When a neutral interstitial carbon atom in orthorhombic PdS2Y4 (Cmcm) (28-atom cell, from the pure elements) is calculated with MACE-MPA-0 (machine-learned potential), the defect formation energy is 0.13 eV.
We ran DFT-r2SCAN on KTlLiRhF6 (F-43m) and found that its mean atomic volume is 13.4 Å³ per atom.